Computed values

* amorphous Si$_{3}$N$_{4}$ with 4.3 NH$_{2}$ and 4.3 NH per 100 Å² of surface, reaction N-H* + Ru(tmm)(CO)3 → N-Ru(CO)3(tmm·H)* (Ru(tmm)(CO)3 = tricarbonyl(trimethylenemethane)ruthenium) at a full inhibitor layer of benzenethiol (bound by PhSH + NH2* → C6H5S* + NH3; 3.4 per nm²), lateral cell area: 1.16 nm²: rev-vdW-DF2//r2SCAN+rVV10 (remark: not checked against measurements; from a constrained structure, not a true saddle; its edge-sharing tetrahedra may be unusually reactive; one patch of a glass that a learned potential made; the slab has a lower form) E$_{TS}$ − E(separated reactants) 3.53 eV, reaction barrier from the adsorbed state 3.95 eV, ΔE‡ shift of the TS level by the inhibitor (inhibited − uninhibited, best site on each) 3.14 eV
* reconstructed hydroxylated hexagonal La$_{2}$O$_{3}$(0001) (OH-terminated) with 7.5 OH/nm² replaced by Br, reaction OH(surface) + HBr(g) → Br(surface) + H2O(g), lateral cell area of 1.20 nm²: RPBE//r2SCAN+rVV10 (remark: not checked against measurements; a rebuilt layer, which a real surface needn't reach) integral reaction energy at this coverage, averaged from zero coverage -0.96 eV, mean energy change of the reaction on going from 5.0 nm⁻² to this coverage -1.52 eV